## AgAuTe4 (P2/c, monoclinic)
r2SCAN+rVV10 results
formation energy per atom: -0.08 eV per atom

## Rb5GdMo4O16 (P2/m, monoclinic)
r2SCAN+U results
formation energy per atom: -2.34 eV per atom

## Cu2BeGeTe4 (I-42m, tetragonal)
r²SCAN results
formation energy per atom: -0.18 eV per atom

## V3C (Cmcm)
r²SCAN results
formation energy per atom: -0.40 eV per atom